Zn2Si2PSb3 [C2] / GGA-PBEsol / shear sound speed (polycrystalline): 2.711 km/s / θ<sub>D</sub> from the mean sound velocity: 308.2 K
cubic ZrTa<sub>3</sub>C<sub>4</sub> [Pm-3m] / PET-OMAD-S (machine-learned potential) / formation energy: -0.8 eV per atom